First-principles data

Task: estimate the r²SCAN result for a (010)-oriented Ba2 Cu2 Se5 Th1 surface [C2/m, No. 12] (6.3 Å thick layer).
Answer: theoretical band gap 0.40 eV

Task: estimate the HSE03 result for a (110) slab of Ni1 Pt2 Y3 (around 12 Å thick, {110} surface in the parent cubic setting, substitutional Ir on the outermost Pt sites).
Answer: theoretical band gap 0.00 eV

Task: estimate the HSE06 result for a (100)-oriented Co1 P1 Rh1 surface [P4/nmm, No. 129] (8.7 Å thick layer).
Answer: theoretical band gap 0.00 eV

Task: estimate the HSE06 result for Fr1 Na1 S1 [Cmcm, No. 63].
Answer: theoretical band gap 2.18 eV

Q: What does HSE06 give for a (100)-oriented Ag2 Se1 Te2 surface [C2/m, No. 12] (10.4 Å thick layer)?
A: The theoretical band gap is 0.00 eV.

Q: What does r²SCAN give for a (100) slab of Al2 Sr1 Zn2 (roughly 8 angstroms thick, using the ordered phase's crystallographic axes, outermost aluminum atoms replaced by gallium)?
A: The theoretical band gap is 0.00 eV.

Task: estimate the DD-PBE0 result for CaGa2B2O7 [R-3c].
Answer: theoretical band gap 7.75 eV

Task: estimate the LDA result for Ge2 Nb1 Si1 Ti3 Zr2 [Amm2, No. 38].
Answer: theoretical band gap 0.00 eV

Q: What does PBEsol give for a (101̄0) slab of Cr2 W1 (~8 Å thick)?
A: The theoretical band gap is 0.00 eV.

Q: What does HSE06 give for a (110) slab of Ir1 Yb1 (~12 Å thick)?
A: The theoretical band gap is 0.00 eV.

Task: estimate the HSE06 result for a (112̄0)-oriented Ca1 Sc1 Se2 surface [R3̄m, No. 166] (3.9 Å thick layer).
Answer: theoretical band gap 0.00 eV

Q: What does HSE06 give for β-Sr₂SiO₄ [P2₁/c, No. 14]?
A: The theoretical band gap is 6.31 eV.

Q: What does HSE12s give for In4 Mg1 Ni2 [R3̄m, No. 166]?
A: The theoretical band gap is 0.00 eV.

Q: What does HSEsol give for a (010)-oriented As5 B1 Ga2 In2 surface [Cm, No. 8] (4.0 Å thick layer)?
A: The theoretical band gap is 2.09 eV.

Task: estimate the LDA result for BaSrRh6Zn4 [P6/mmm].
Answer: theoretical band gap 0.00 eV

Task: estimate the N12-SX result for Al3 In1 P2 Sb2 [R3m, No. 160].
Answer: theoretical band gap 1.35 eV